Simulation summary

Compound & Symmetry & Theory & Result \\
\hline
GaZr2(PO4)3 & R-3c & G0W0 from r2SCAN (with r2SCAN's spin-orbit coupling added) & computed direct bandgap E$_{g}$,dir (G0W0 with SOC) 7.31 eV; computed E$_{g}$,dir − E$_{g}$ (G0W0+SOC) 0.06 eV \\
Cs$_{3}$Ge$_{3}$BrCl$_{8}$ & Cm & r2SCAN+rVV10 & ΔH$_{f}$ -1.6 eV atom⁻¹ \\